With rev-vdW-DF2, we obtain for AlH2I adsorbed on Al/Sc-terminated Al3Sc(111) (remark: some starts fell apart, so it may be short-lived) an Al-I bond length of the adsorbed species of 2.67 Å.